Simulation summary

aqueous [Sn(C2H3N3)(H2O)3]²⁺, distorted seesaw, singlet, ligand bound by 1 ring N, protonated at ring N; ligand, in any protonation state: 1,2,4-triazole by B3LYP-D4/C-PCM with no outer waters -> bond length from Sn to the ligand's ring N 2.292 Å, shortest bond length from Sn to water 2.310 Å, longest bond length from Sn to water 2.464 Å